Calculated properties

| crystal | space group | method | calculated VBM–CBM gap [eV] |
|---|---|---|---|
| V7Rh | Im-3m, no. 229 | WC | 0.00 |
| W7Ag | C2/m, no. 12 | r²SCAN | 0.00 |